formula; symmetry; case; method; remark; highest-frequency Γ mode without LO–TO splitting [cm⁻¹]
PdAu2Zn2; R-3m; biaxially strained by -1% in the (0001) plane; MACE-MPA-0 (machine-learned potential); without LO-TO splitting; 164
ordered Ge0.75Si0.25O2; C2/m; -; PBEsol; without LO-TO splitting; 844
tetragonal FeSi2; -; biaxially strained by -0.8% in the (001) plane; rev-vdW-DF2; without LO-TO splitting; 542
In2Ga2BAs5; I-4m2; -; r2SCAN; without LO-TO splitting; 551
Pb2SnS2Se; P3m1; -; r2SCAN; without LO-TO splitting; 231
hexagonal BaBr2; -; uniaxial [1-100] strain of -1.5%; PBEsol; without LO-TO splitting; 142
BaRh6Si4; P-6m2; -; PET-MAD-S 1.6 (machine-learned potential); without LO-TO splitting; 354
BaMg2As2O8; R-3; -; r2SCAN; without LO-TO splitting; 909
Zr3TaC2N2; R-3m; biaxially strained by +3% in the (0001) plane; PET-OMat-S (machine-learned potential); without LO-TO splitting; 612
Ba3Zn2O5; Immm; -; CHGNet 0.3.0 (machine-learned potential); without LO-TO splitting; 418
CaPdGa2Si; I4mm; -; PBEsol; without LO-TO splitting; 343
Ba3Hf2O7; I4/mmm; -; PBEsol; without LO-TO splitting; 673
Sr2RhAg; P4/mmm; -; HISS; without LO-TO splitting; 148
In5AlP4Sb2; P3m1; uniaxial [1-100] strain of +0.75%; SevenNet-l3i5 (machine-learned potential); without LO-TO splitting; 408
Rb2LaAgI6; P-3m1; cell parameters taken from Cs2LaAgI6; PBEsol; without LO-TO splitting; 150
Ni2CuAl; P4/mmm; -; EAM (force field); "doubtful: it relaxed to a cell whose proportions differ from the given one's by over 8%; without LO-TO splitting"; 319
Ta5Ru; Cmmm; uniaxial [100] strain of +4.5%; PBEsol; without LO-TO splitting; 200
CuC4N3; Ima2; -; HSE06+D3; without LO-TO splitting; 2389
ordered AlP0.125As0.75Sb0.125; R3m; -; PET-OMat-S (machine-learned potential); without LO-TO splitting; 427
Ba2LaRuO6; R-3; +1.5% biaxial strain in the (0001) plane; SevenNet-0 (machine-learned potential); "not the ground state; without LO-TO splitting"; 681
ordered NaGaS1.5Se0.5; C2; -; PET-OMAD-S (machine-learned potential); without LO-TO splitting; 360
MoRu3Cu2; P4/mmm; -; PET-MAD-S 1.6 (machine-learned potential); without LO-TO splitting; 249
Cd2HgZnS4; R3m; +2% uniaxial strain along [1-100]; PET-OMat-S (machine-learned potential); without LO-TO splitting; 302
Hf3AuAl3Si2; P-62m; -; PBEsol; without LO-TO splitting; 368